Computed values

We ran PET-OMat-S (machine-learned potential) on the Ca-Cu-In compound Ca<sub>2</sub>CuIn (P4/mmm, #123) and found that its formation energy is -0.3 eV per atom.